DFT results

According to r2SCAN+rVV10, RbNaHF in No. 129 has a magnetic moment per atom of 0.00 μB per atom.

According to hybrid DFT (HSE06), SrCaSi in Pnma has a magnetic moment per atom of 0.00 μB per atom.

According to DFT (PBEsol), KNiP in I4/mmm has a magnetic moment per atom of 0.00 μB per atom.

According to DFT (r2SCAN), IrBe2Al in No. 216 has a magnetic moment per atom of 0.00 μB per atom.